Relaxed structures from a DFT study of interstitial H in amorphous In-Sn-Zn oxide (In:Sn:Zn = 1:1:1)

They can include metastable forms and reference structures, such as a clean host or a free molecule. Learned potentials proposed many of the starting structures, and made any amorphous part.

A periodic cell (HIn20O90Sn20Zn20, charge +1), relaxed in r2SCAN:
151
Lattice="12.3574 0 0 0 12.3574 0 0 0 12.3574" pbc="T T T"
O 9.6 5.629 0.099
O 0.144 7.546 0.106
Zn 6.543 9.193 0.141
O 11.65 1.09 0.242
In 10.364 7.73 0.192
O 11.842 4.087 0.364
O 10.758 9.832 0.385
In 0.965 5.682 0.618
O 1.831 10.061 0.676
O 8.373 8.786 0.893
O 4.164 0.18 1.016
Zn 6.003 0.496 1.01
O 7.228 1.896 1.051
Sn 9.213 10.864 1.176
O 7.109 11.123 1.335
O 2.534 7.111 1.352
Zn 12.343 9.944 1.423
O 6.764 6.456 1.474
Sn 4.629 6.755 1.454
O 4.985 8.829 1.481
Zn 6.542 4.288 1.571
In 3.702 10.587 1.555
O 1.204 2.058 1.65
O 4.495 4.603 1.677
O 9.704 0.316 2.083
Zn 2.811 1.126 2.177
O 10.311 2.806 2.221
Sn 11.661 1.138 2.261
In 10.736 4.846 2.291
O 10.008 7.086 2.295
O 0.28 5.692 2.532
Sn 8.05 7.583 2.55
O 12.171 11.573 2.531
Sn 8.499 1.896 2.614
O 7.612 3.707 3.015
O 0.14 8.752 3.032
O 2.589 11.709 3.051
O 9.077 10.308 3.18
Zn 3.614 4.117 3.313
O 5.046 10.796 3.413
Sn 7.065 10.881 3.373
O 4.707 6.776 3.458
In 1.589 7.129 3.462
O 7.155 0.561 3.589
O 6.939 8.842 3.612
O 3.247 2.22 3.935
H 6.283 3.676 3.852
Zn 11.12 7.525 3.863
In 1.037 10.548 3.904
In 4.853 8.748 3.958
O 12.104 1.659 4.142
O 7.937 6.301 4.112
O 2.673 8.941 4.057
O 2.527 5.351 4.334
O 5.473 3.999 4.372
O 10.453 5.149 4.351
Zn 3.816 11.879 4.521
O 9.041 2.213 4.644
Zn 8.769 4.191 4.601
Zn 6.006 5.863 4.579
In 1.444 1.978 5.235
In 9.779 10.367 5.151
O 0.235 6.997 5.251
O 9.857 8.237 5.394
O 11.891 10.311 5.428
O 7.463 10.874 5.432
Zn 10.715 1.615 5.495
In 7.776 0.787 5.62
In 4.708 2.499 5.661
Zn 11.817 5.192 5.678
O 2.011 11.74 5.712
O 9.687 12.281 5.946
Sn 8.447 6.866 6.036
O 6.435 7.067 6.045
Zn 2.779 8.96 5.997
O 4.774 9.398 6.03
O 4.936 12.34 6.003
O 0.937 3.911 6.148
Sn 2.512 5.332 6.332
O 8.235 4.892 6.351
O 3.506 7.115 6.357
Zn 12.011 8.438 6.42
O 6.559 2.158 6.573
O 2.949 1.916 6.663
O 0 1.106 6.796
Sn 6.076 10.747 6.915
O 4.141 4.253 6.964
Sn 0.437 11.398 6.991
O 1.369 9.421 7.142
O 10.085 2.354 7.433
Sn 5.134 7.745 7.394
In 3.324 0.068 7.541
O 11.069 4.997 7.519
Zn 10.079 0.207 7.832
O 9.024 7.184 7.946
In 12.025 3.029 7.967
In 8.729 3.837 8.029
O 1.673 6.046 8.037
O 6.576 9.089 8.025
O 11.148 10.9 7.969
O 7.275 12.034 7.965
Zn 3.194 2.956 8.415
O 11.831 8.025 8.365
O 4.71 11.123 8.361
In 6.202 1.447 8.543
Zn 5.397 4.636 8.606
O 1.605 11.883 8.581
O 5.755 6.495 8.82
In 1.668 8.105 8.757
O 3.816 8.549 8.78
Sn 10.731 6.415 8.938
O 4.187 1.416 9.005
O 1.403 3.299 8.996
O 6.893 3.389 9.094
In 7.967 8.227 9.439
O 9.26 0.634 9.458
O 8.957 10.045 9.529
O 3.74 4.468 9.746
O 9.373 4.986 9.683
Sn 1.723 5.068 9.841
In 11.058 9.735 9.752
Sn 4.504 10.059 10.01
Sn 7.854 11.583 10.067
O 12.002 5.386 10.236
O 11.611 2.552 10.396
O 10.114 7.817 10.417
O 1.053 9.538 10.367
O 6.631 0.727 10.492
O 2.021 6.932 10.531
Zn 5.011 7.165 10.485
Sn 1.337 11.61 10.554
O 11.698 11.682 10.568
O 6.341 10.305 10.803
O 3.338 11.434 10.821
Zn 3.893 0.949 11.062
Sn 10.383 0.919 11.079
O 6.922 7.619 11.106
O 1.852 1.109 11.199
Sn 10.471 4.216 11.208
In 7.137 2.574 11.365
O 3.928 8.778 11.422
O 9.246 2.627 11.503
O 4.959 2.295 11.791
O 1.965 4.186 11.801
In 4.29 4.177 11.836
O 9.003 11.89 11.791
O 4.372 6.213 11.939
O 6.615 4.462 11.982
Zn 7.676 6.053 11.963
Sn 1.975 8.374 11.964
Sn 0.708 2.483 12.065

A periodic cell (HIn20O90Sn20Zn20, charge +1), relaxed in HSE06:
151
Lattice="12.3574 0 0 0 12.3574 0 0 0 12.3574" pbc="T T T"
O 9.593 5.665 0.041
O 0.147 7.553 0.102
Zn 6.561 9.186 0.133
In 10.366 7.731 0.191
O 11.637 1.091 0.25
O 11.83 4.105 0.376
O 10.743 9.826 0.432
In 0.96 5.696 0.597
O 1.848 10.042 0.689
O 8.379 8.768 0.91
O 4.172 0.162 1.035
O 7.248 1.855 1.049
Zn 6.014 0.463 1.052
Sn 9.212 10.869 1.189
O 2.538 7.11 1.333
Sn 4.623 6.765 1.446
Zn 12.356 9.978 1.419
O 7.127 11.099 1.351
O 6.762 6.455 1.473
O 4.978 8.826 1.465
O 1.192 2.045 1.637
Zn 6.534 4.315 1.582
In 3.702 10.577 1.562
O 4.481 4.623 1.677
O 9.709 0.312 2.089
Zn 2.8 1.112 2.187
O 10.304 2.794 2.218
Sn 11.656 1.138 2.261
In 10.804 4.81 2.329
O 10.012 7.06 2.298
O 0.322 5.689 2.519
Sn 8.057 7.558 2.546
O 12.194 11.593 2.546
Sn 8.496 1.887 2.613
O 7.58 3.673 3.021
O 0.159 8.774 3.027
O 2.599 11.688 3.057
O 9.08 10.325 3.198
Zn 3.603 4.147 3.322
O 4.722 6.784 3.443
O 5.061 10.77 3.41
Sn 7.074 10.854 3.381
In 1.583 7.142 3.455
O 7.16 0.53 3.573
O 6.947 8.824 3.596
Zn 11.108 7.596 3.843
O 3.225 2.247 3.94
H 6.256 3.673 3.863
In 1.039 10.55 3.914
In 4.862 8.74 3.96
O 12.105 1.678 4.13
O 7.947 6.301 4.122
O 2.681 8.927 4.068
O 10.465 5.065 4.348
O 5.46 4.005 4.387
O 2.527 5.388 4.36
Zn 3.82 11.828 4.532
O 9.024 2.188 4.635
Zn 8.755 4.176 4.598
Zn 6.012 5.872 4.579
In 1.431 2 5.229
O 0.199 7.028 5.217
In 9.769 10.374 5.167
O 9.823 8.248 5.39
O 11.88 10.313 5.433
O 7.447 10.872 5.44
Zn 10.706 1.597 5.477
In 7.757 0.773 5.596
In 4.68 2.507 5.661
Zn 11.818 5.231 5.669
O 2 11.704 5.704
Sn 8.446 6.867 6.044
Zn 2.795 8.941 6.007
O 4.794 9.378 6.03
O 4.921 12.295 6.015
O 9.659 12.278 5.963
O 0.946 3.925 6.141
O 6.448 7.056 6.063
Sn 2.522 5.337 6.347
O 8.268 4.899 6.358
O 3.526 7.102 6.38
Zn 12.026 8.445 6.432
O 6.517 2.109 6.546
O 2.935 1.887 6.646
O 12.347 1.099 6.775
Sn 6.071 10.74 6.928
O 4.11 4.229 6.972
Sn 0.443 11.398 6.98
O 1.378 9.411 7.147
O 10.102 2.388 7.443
Sn 5.146 7.746 7.402
In 3.334 0.058 7.536
O 11.107 5.042 7.517
Zn 10.116 0.238 7.834
In 12.028 3.078 7.916
O 9.032 7.189 7.949
In 8.729 3.846 8.037
O 1.688 6.053 8.042
O 6.584 9.083 8.021
O 11.173 10.916 7.975
O 7.25 12.023 7.991
Zn 3.163 2.937 8.416
O 11.841 8.029 8.373
O 4.691 11.097 8.356
In 6.206 1.451 8.538
Zn 5.377 4.628 8.612
O 1.606 11.893 8.56
O 5.73 6.483 8.811
In 1.679 8.111 8.768
O 3.83 8.549 8.791
Sn 10.741 6.427 8.946
O 4.194 1.412 8.984
O 1.374 3.318 8.979
O 6.893 3.388 9.056
In 7.986 8.246 9.429
O 9.284 0.62 9.467
O 8.957 10.059 9.536
O 9.405 4.979 9.663
In 11.058 9.749 9.737
O 3.715 4.452 9.756
Sn 1.715 5.07 9.841
Sn 4.498 10.069 10.018
Sn 7.859 11.594 10.068
O 12.004 5.392 10.237
O 11.614 2.562 10.443
O 10.136 7.843 10.411
O 1.069 9.551 10.367
O 6.656 0.749 10.478
O 2.015 6.931 10.535
Zn 5.004 7.18 10.475
Sn 1.332 11.623 10.522
O 11.703 11.676 10.583
O 6.332 10.326 10.799
O 3.323 11.444 10.801
Sn 10.378 0.926 11.091
Zn 3.874 0.965 11.054
O 6.932 7.63 11.076
O 1.828 1.111 11.194
Sn 10.47 4.225 11.212
In 7.132 2.562 11.395
O 3.914 8.785 11.412
O 9.242 2.637 11.481
O 4.945 2.307 11.785
O 1.94 4.188 11.797
In 4.286 4.184 11.84
O 9.008 11.886 11.796
Zn 7.665 6.053 11.944
O 4.406 6.21 11.938
O 6.621 4.447 11.99
Sn 1.974 8.38 11.96
Sn 0.689 2.484 12.067

A periodic cell (In20O90Sn20Zn20), relaxed in r2SCAN:
150
Lattice="12.3574 0 0 0 12.3574 0 0 0 12.3574" pbc="T T T"
O 9.555 5.603 0.029
O 0.084 7.566 0.127
In 10.281 7.713 0.132
Zn 6.453 9.18 0.103
O 11.644 1.032 0.201
O 11.76 4.042 0.326
O 10.699 9.795 0.384
In 0.829 5.659 0.648
O 1.792 9.959 0.766
O 8.267 8.844 0.862
O 4.144 0.181 1.032
Zn 5.974 0.545 1.128
O 7.117 2.041 1.209
Sn 9.157 10.846 1.156
O 2.463 7.034 1.366
O 7.069 11.19 1.355
O 6.695 6.48 1.458
Sn 4.582 6.727 1.464
O 4.923 8.825 1.479
Zn 12.271 9.732 1.46
O 1.186 1.997 1.621
In 3.66 10.593 1.564
Zn 6.523 4.194 1.74
O 4.503 4.59 1.655
O 9.694 0.298 2.019
Sn 11.72 1.024 2.24
Zn 2.826 1.146 2.18
In 10.445 4.796 2.204
O 9.859 7.092 2.183
O 10.52 2.69 2.324
O 0.038 5.723 2.525
Sn 7.949 7.622 2.519
O 12.121 11.432 2.483
Sn 8.61 1.946 2.585
O 8.283 4.03 2.583
O 0.04 8.618 3.145
O 2.547 11.714 3.057
O 9.047 10.299 3.171
Zn 3.694 4.097 3.328
O 5.021 10.827 3.412
Sn 7.046 10.912 3.387
O 4.676 6.789 3.462
In 1.541 7.059 3.458
O 7.205 0.591 3.573
O 6.891 8.877 3.624
Zn 11.006 7.322 3.767
O 3.226 2.175 3.902
In 4.806 8.763 3.942
In 1.022 10.515 3.881
O 2.616 8.937 4.027
O 7.885 6.354 4.101
O 12.149 1.405 4.174
O 5.531 3.966 4.193
O 2.49 5.286 4.254
O 10.421 5.368 4.341
Zn 8.687 4.299 4.533
Zn 3.806 11.955 4.505
O 8.986 2.311 4.621
Zn 5.952 5.77 4.582
In 9.794 10.363 5.125
In 1.46 1.954 5.227
Zn 10.694 1.627 5.432
O 9.913 8.211 5.394
O 11.9 10.298 5.41
O 7.458 10.885 5.438
O 0.575 6.82 5.483
In 7.742 0.827 5.601
In 4.75 2.702 5.615
Zn 11.762 5.149 5.654
O 2.01 11.766 5.728
O 9.661 12.309 5.885
Sn 8.41 6.891 6.012
O 6.386 7.029 6.034
Zn 2.737 8.97 5.974
O 4.739 9.399 6.015
O 4.953 12.318 5.998
O 0.871 3.865 6.117
O 8.224 4.91 6.316
Sn 2.332 5.445 6.256
O 3.453 7.145 6.333
Zn 12.034 8.366 6.349
O 3.016 1.948 6.608
O 6.555 2.188 6.6
O 12.33 1.101 6.835
O 4.034 4.356 6.942
Sn 6.043 10.75 6.9
Sn 0.423 11.393 6.98
O 1.334 9.42 7.137
O 10.036 2.359 7.375
Sn 5.088 7.739 7.367
In 3.319 0.096 7.503
O 11.057 4.987 7.497
Zn 10.076 0.244 7.784
O 8.981 7.181 7.926
O 11.102 10.905 7.918
In 11.987 3.017 7.953
In 8.633 3.8 7.977
O 6.542 9.079 7.991
O 7.226 12.039 7.975
O 1.655 6.038 8.08
Zn 3.151 2.996 8.342
O 11.791 8.014 8.331
O 4.672 11.131 8.358
In 6.146 1.46 8.551
Zn 5.314 4.657 8.589
O 1.606 11.87 8.563
O 5.714 6.508 8.812
In 1.631 8.093 8.75
O 3.775 8.548 8.767
Sn 10.692 6.394 8.903
O 4.13 1.439 9.005
O 1.368 3.29 8.989
O 6.821 3.414 9.09
O 9.242 0.621 9.427
In 7.908 8.209 9.419
O 8.907 10.027 9.505
O 9.333 4.938 9.62
In 11.009 9.719 9.683
O 3.704 4.451 9.771
Sn 1.692 5.05 9.86
Sn 4.445 10.063 9.996
Sn 7.814 11.58 10.032
O 11.951 5.375 10.223
O 11.546 2.524 10.353
O 10.068 7.801 10.373
O 1.04 9.529 10.372
O 6.622 0.746 10.493
O 1.964 6.924 10.54
Zn 4.968 7.161 10.48
Sn 1.294 11.605 10.521
O 11.655 11.648 10.52
O 6.294 10.301 10.774
O 3.29 11.426 10.855
Zn 3.84 0.958 11.041
Sn 10.348 0.884 11.061
O 6.885 7.596 11.097
O 1.802 1.111 11.157
Sn 10.417 4.18 11.151
In 7.087 2.567 11.421
O 3.899 8.772 11.411
O 9.204 2.585 11.553
O 4.915 2.269 11.815
O 1.9 4.186 11.824
O 8.957 11.869 11.762
In 4.286 4.176 11.851
O 4.311 6.223 11.937
O 6.557 4.436 12.036
Zn 7.598 6.018 11.995
Sn 1.95 8.34 11.972
Sn 0.662 2.47 12.054

A periodic cell (HIn20O90Sn20Zn20, charge -1), relaxed in r2SCAN:
151
Lattice="12.3574 0 0 0 12.3574 0 0 0 12.3574" pbc="T T T"
O 9.597 5.552 0.013
O 0.191 7.53 0.127
In 10.374 7.688 0.147
Zn 6.479 9.212 0.123
O 11.724 0.986 0.195
O 11.801 4.05 0.321
O 10.761 9.746 0.459
O 1.953 9.922 0.669
In 0.863 5.64 0.784
O 8.312 8.838 0.895
O 4.21 0.187 1.026
Zn 6.033 0.622 1.145
O 7.185 2.132 1.136
Sn 9.225 10.809 1.23
Zn 0.086 9.789 1.345
O 7.114 11.187 1.325
O 4.934 8.79 1.395
O 6.76 6.46 1.507
Sn 4.648 6.7 1.521
O 2.506 6.968 1.46
O 1.218 2.034 1.605
In 3.734 10.602 1.594
Zn 6.591 4.165 1.686
O 4.599 4.558 1.687
In 10.386 4.763 2.014
O 9.751 0.269 2.064
Zn 2.858 1.168 2.13
Sn 11.756 1.009 2.212
O 10.533 2.684 2.231
O 9.874 7.039 2.196
O 12.258 11.445 2.369
Sn 8.652 1.952 2.534
O 8.343 4.095 2.607
O 12.216 5.768 2.614
Sn 7.977 7.65 2.562
O 0.251 8.668 3.044
O 2.577 11.769 3.043
O 9.042 10.281 3.262
Sn 7.031 10.948 3.345
O 7.172 0.675 3.371
Zn 3.791 4.084 3.362
O 5 10.805 3.385
O 4.775 6.783 3.512
In 1.718 7.128 3.541
Zn 11.189 7.467 3.568
O 6.875 8.914 3.609
O 3.182 2.229 3.848
In 1.076 10.547 3.869
O 12.123 1.411 4.129
In 4.837 8.755 4.058
O 2.704 8.983 4.11
O 2.534 5.266 4.215
O 8.008 6.461 4.196
O 5.585 3.928 4.308
H 10.521 4.854 4.433
Zn 3.897 12.097 4.426
O 9.002 2.317 4.56
Zn 8.719 4.318 4.573
Zn 6.025 5.729 4.687
In 1.425 2.072 5.122
O 10.303 7.953 5.31
In 9.761 10.225 5.3
O 11.872 10.537 5.276
O 7.06 11.271 5.319
In 7.617 0.925 5.45
Zn 10.669 1.476 5.44
O 0.611 6.704 5.429
Zn 11.688 5.168 5.544
In 4.718 2.642 5.685
O 4.941 0.539 5.789
O 2.232 11.42 5.788
O 9.512 12.268 5.845
O 0.822 3.894 6.034
Sn 8.405 7.146 6.106
Zn 2.832 9.296 6.114
O 4.941 9.366 6.095
Sn 2.307 5.441 6.225
O 6.353 6.926 6.178
O 8.38 5.04 6.305
O 3.375 7.187 6.252
Zn 12.012 8.186 6.36
O 8.214 9.204 6.407
O 2.823 1.924 6.623
O 0.004 1.06 6.723
O 6.809 2.312 6.738
O 3.986 4.308 6.948
Sn 0.412 11.372 6.927
O 1.141 9.324 7.04
Sn 6.561 10.357 6.999
O 10.033 2.332 7.345
In 3.429 0.059 7.379
O 11.156 5.023 7.427
Sn 4.95 7.635 7.402
Zn 9.84 0.106 7.747
In 11.973 3.012 7.826
In 8.498 3.701 7.864
O 11.064 10.867 7.858
O 8.972 7.091 8.046
O 7.485 11.864 8.043
O 1.684 6.005 8.071
O 4.983 11.232 8.153
Zn 3.07 2.902 8.338
O 11.77 7.944 8.377
In 6.217 1.28 8.489
O 3.581 8.803 8.469
O 6.286 8.931 8.473
O 1.675 11.814 8.466
Zn 5.24 4.519 8.648
In 1.595 8.07 8.699
O 4.194 1.412 8.915
Sn 10.682 6.305 8.895
O 5.417 6.395 8.87
O 1.298 3.276 8.96
O 6.777 3.343 9.152
O 9.302 0.596 9.479
O 9.382 4.778 9.548
In 8.021 8.172 9.545
In 11.079 9.69 9.642
O 8.984 9.989 9.629
O 3.642 4.312 9.816
Sn 4.627 10.043 9.762
Sn 1.683 5.015 9.856
O 11.962 5.341 10.217
Sn 7.894 11.555 10.15
O 11.623 2.479 10.401
O 10.105 7.727 10.425
O 1.071 9.495 10.351
Sn 1.407 11.569 10.429
O 6.669 0.731 10.474
O 2.018 6.897 10.476
O 11.753 11.62 10.479
Zn 5.052 7.116 10.583
O 3.426 11.396 10.649
O 6.342 10.351 10.842
Zn 3.945 0.917 10.972
Sn 10.438 0.844 11.064
Sn 10.466 4.113 11.109
O 1.889 1.061 11.152
O 6.929 7.552 11.16
O 3.995 8.727 11.165
In 7.117 2.611 11.309
O 9.248 2.546 11.559
O 4.956 2.257 11.799
O 9.061 11.847 11.833
O 1.913 4.191 11.863
In 4.28 4.152 11.881
Sn 2.078 8.291 11.894
Sn 0.724 2.442 12.028
O 6.563 4.463 12.001
O 4.262 6.21 12.005
Zn 7.658 6.002 12.052

A periodic cell (HIn20O90Sn20Zn20, charge -1), relaxed in HSE06:
151
Lattice="12.3574 0 0 0 12.3574 0 0 0 12.3574" pbc="T T T"
O 9.607 5.549 0.006
O 0.196 7.528 0.121
In 10.385 7.692 0.149
Zn 6.476 9.201 0.107
O 11.71 0.983 0.195
O 11.797 4.048 0.312
O 10.742 9.736 0.516
O 1.963 9.893 0.688
In 0.857 5.642 0.776
O 8.29 8.854 0.914
O 4.215 0.176 1.051
O 7.194 2.127 1.145
Zn 6.041 0.611 1.159
Sn 9.207 10.813 1.24
O 4.922 8.785 1.379
Zn 0.088 9.808 1.359
O 7.122 11.203 1.352
O 6.755 6.465 1.499
Sn 4.642 6.7 1.52
O 2.505 6.94 1.468
O 1.205 2.012 1.585
In 3.736 10.596 1.597
Zn 6.599 4.163 1.674
O 4.604 4.565 1.687
In 10.382 4.752 1.991
O 9.752 0.271 2.055
Zn 2.842 1.152 2.142
Sn 11.752 1.009 2.205
O 10.524 2.677 2.22
O 9.853 7.051 2.183
O 12.271 11.459 2.392
Sn 8.655 1.947 2.54
O 8.352 4.088 2.612
O 12.19 5.763 2.586
Sn 7.963 7.646 2.556
O 2.579 11.74 3.045
O 0.262 8.663 3.057
O 9.035 10.319 3.282
O 7.193 0.674 3.39
Zn 3.789 4.097 3.368
O 5.009 10.792 3.383
Sn 7.034 10.951 3.364
O 4.794 6.796 3.501
In 1.725 7.133 3.54
Zn 11.18 7.466 3.55
O 6.878 8.921 3.594
O 3.155 2.244 3.843
In 1.078 10.536 3.879
O 12.133 1.434 4.111
In 4.848 8.756 4.058
O 2.716 8.97 4.119
O 2.536 5.289 4.23
O 8.005 6.48 4.202
O 5.552 3.936 4.345
H 10.534 4.875 4.412
Zn 3.893 12.062 4.431
O 9.017 2.307 4.557
Zn 8.753 4.316 4.578
Zn 6.029 5.737 4.696
In 1.42 2.091 5.11
O 10.302 7.954 5.312
In 9.762 10.226 5.301
O 11.873 10.529 5.284
O 7.032 11.286 5.334
Zn 10.678 1.453 5.417
O 0.626 6.713 5.43
In 7.638 0.922 5.457
Zn 11.696 5.19 5.554
In 4.697 2.629 5.687
O 4.904 0.543 5.786
O 2.223 11.403 5.789
O 9.509 12.26 5.865
O 0.826 3.901 6.033
Sn 8.41 7.152 6.106
Zn 2.837 9.261 6.12
O 4.958 9.345 6.092
Sn 2.31 5.449 6.232
O 6.372 6.913 6.205
O 8.402 5.048 6.308
O 3.396 7.171 6.27
Zn 12.016 8.186 6.368
O 8.21 9.21 6.39
O 2.793 1.907 6.615
O 12.329 1.044 6.717
O 6.799 2.287 6.727
Sn 0.427 11.365 6.918
O 3.954 4.284 6.954
Sn 6.557 10.355 7.005
O 1.15 9.318 7.054
In 3.43 0.059 7.371
O 10.039 2.358 7.367
O 11.17 5.046 7.436
Sn 4.966 7.636 7.408
Zn 9.93 0.155 7.75
In 11.977 3.038 7.796
In 8.507 3.724 7.872
O 11.098 10.876 7.867
O 8.989 7.106 8.044
O 1.694 6.007 8.078
O 4.949 11.197 8.133
O 7.442 11.855 8.068
Zn 3.042 2.894 8.327
O 11.777 7.948 8.394
In 6.229 1.297 8.491
O 3.592 8.785 8.477
O 6.297 8.927 8.465
O 1.671 11.828 8.452
Zn 5.221 4.52 8.651
In 1.604 8.066 8.706
O 4.207 1.416 8.888
Sn 10.689 6.315 8.906
O 5.396 6.394 8.869
O 1.275 3.291 8.953
O 6.788 3.352 9.133
O 9.325 0.561 9.48
O 9.4 4.788 9.547
In 8.03 8.178 9.534
In 11.073 9.697 9.626
O 8.983 9.987 9.628
O 3.624 4.303 9.827
Sn 4.612 10.048 9.759
Sn 1.679 5.015 9.858
Sn 7.895 11.553 10.138
O 11.961 5.339 10.213
O 1.092 9.502 10.349
O 11.62 2.471 10.426
O 10.115 7.739 10.433
Sn 1.401 11.575 10.403
O 6.698 0.746 10.462
O 2.009 6.894 10.483
O 11.757 11.601 10.497
Zn 5.051 7.126 10.583
O 3.411 11.403 10.628
O 6.33 10.361 10.825
Zn 3.925 0.937 10.943
Sn 10.429 0.837 11.074
O 1.866 1.057 11.14
Sn 10.472 4.108 11.103
O 6.944 7.552 11.139
O 3.981 8.733 11.154
In 7.116 2.608 11.315
O 9.244 2.547 11.528
O 4.948 2.265 11.783
O 9.058 11.832 11.829
O 1.894 4.186 11.86
In 4.281 4.155 11.884
Sn 2.069 8.301 11.88
Sn 0.709 2.437 12.024
O 6.571 4.452 11.998
Zn 7.657 6.001 12.046
O 4.282 6.204 12.009

A periodic cell (In20O90Sn20Zn20), relaxed in r2SCAN:
150
Lattice="12.3574 0 0 0 12.3574 0 0 0 12.3574" pbc="T T T"
O 9.551 5.581 0.014
O 0.203 7.472 0.126
Zn 6.455 9.245 0.138
O 11.689 1.043 0.207
In 10.368 7.702 0.175
O 11.77 4.051 0.307
O 10.766 9.757 0.461
O 1.899 9.925 0.621
In 0.835 5.619 0.934
O 8.296 8.859 0.889
O 4.162 0.215 0.96
Zn 6.004 0.622 1.062
O 7.147 2.141 1.116
Sn 9.216 10.818 1.222
O 7.084 11.21 1.287
O 4.867 8.813 1.403
Zn 0.067 9.819 1.392
O 6.691 6.511 1.516
In 3.682 10.629 1.529
O 1.192 2.074 1.624
Zn 6.548 4.179 1.629
Sn 4.58 6.721 1.551
O 4.586 4.571 1.729
O 2.463 6.831 1.669
In 10.254 4.771 1.976
O 9.723 0.289 2.055
Zn 2.818 1.179 2.106
Sn 11.723 1.055 2.236
O 9.855 7.078 2.23
O 10.473 2.71 2.26
O 12.21 11.485 2.42
Sn 8.605 1.95 2.526
O 8.254 4.104 2.591
Sn 7.957 7.678 2.566
O 12.042 5.644 2.687
O 0.302 8.677 3.022
O 2.537 11.773 3.003
O 8.999 10.319 3.238
O 4.971 10.881 3.331
Sn 6.998 10.993 3.307
O 7.127 0.699 3.373
Zn 3.797 4.057 3.383
O 4.64 6.867 3.551
Zn 11.282 7.399 3.604
O 6.841 8.958 3.585
In 1.853 7.181 3.694
O 3.213 2.219 3.867
In 1.042 10.558 3.896
In 4.81 8.864 4.019
O 12.094 1.494 4.159
O 7.869 6.481 4.184
O 2.701 9.067 4.228
O 2.57 5.223 4.345
O 5.741 3.98 4.375
Zn 3.857 12.166 4.372
O 8.903 2.354 4.56
Zn 7.995 4.187 4.568
Zn 5.881 5.884 4.691
In 1.422 2.082 5.174
O 0.373 6.94 5.24
O 10.169 7.99 5.266
In 9.654 10.233 5.273
O 11.818 10.45 5.329
O 7.073 11.249 5.301
Zn 10.616 1.567 5.448
In 7.616 0.895 5.461
In 4.795 2.617 5.697
O 4.918 0.511 5.772
O 2.162 11.528 5.771
O 9.524 12.286 5.836
Zn 12.028 5.419 6.034
O 0.915 3.914 6.147
Sn 8.386 7.14 6.086
O 4.934 9.358 6.089
O 8.469 5.027 6.222
Zn 2.883 9.447 6.202
O 6.348 6.882 6.271
O 3.375 7.116 6.301
Zn 11.908 8.441 6.276
Sn 2.56 5.27 6.352
O 8.16 9.205 6.458
O 0.014 1.096 6.74
O 2.87 2.009 6.652
O 6.793 2.303 6.721
Sn 0.382 11.415 6.945
O 4.192 4.265 7.02
O 1.154 9.395 7.043
Sn 6.53 10.374 7.001
In 3.42 0.107 7.379
O 10.02 2.303 7.354
Sn 4.939 7.65 7.439
O 11.057 4.926 7.53
Zn 9.782 0.094 7.755
In 8.571 3.765 7.848
O 11.054 10.903 7.894
In 11.956 2.901 7.967
O 1.599 5.947 8.007
O 7.458 11.885 8.04
O 8.92 7.063 8.053
O 4.941 11.232 8.132
O 11.723 7.95 8.294
O 3.532 8.835 8.429
In 6.241 1.313 8.513
Zn 3.104 2.873 8.458
O 6.236 8.963 8.502
O 1.658 11.878 8.468
In 1.547 8.045 8.594
Zn 5.321 4.549 8.743
Sn 10.64 6.349 8.93
O 5.378 6.431 8.933
O 4.219 1.39 8.953
O 1.316 3.263 9.019
O 6.837 3.355 9.145
O 9.263 0.607 9.491
In 7.977 8.183 9.533
O 9.334 4.828 9.588
O 8.947 9.998 9.627
In 11.052 9.712 9.658
O 3.625 4.355 9.817
Sn 4.588 10.059 9.752
Sn 1.644 5.031 9.877
O 11.935 5.361 10.211
Sn 7.861 11.562 10.168
O 0.996 9.515 10.285
O 11.577 2.489 10.35
O 1.996 6.936 10.373
O 10.111 7.766 10.437
Sn 1.373 11.605 10.422
O 6.654 0.75 10.506
O 11.727 11.653 10.5
Zn 5.001 7.141 10.644
O 3.381 11.4 10.655
O 6.287 10.384 10.854
Zn 3.932 0.904 11.037
Sn 10.405 0.862 11.074
Sn 10.442 4.135 11.111
O 3.924 8.75 11.148
O 1.866 1.087 11.17
O 6.889 7.594 11.17
In 7.104 2.652 11.305
O 9.23 2.573 11.578
O 4.934 2.303 11.785
Sn 1.968 8.344 11.775
O 9.05 11.849 11.833
O 1.885 4.224 11.887
In 4.22 4.18 11.898
Sn 0.703 2.471 12.037
O 6.507 4.512 11.969
O 4.139 6.244 12.043
Zn 7.612 6.05 12.062
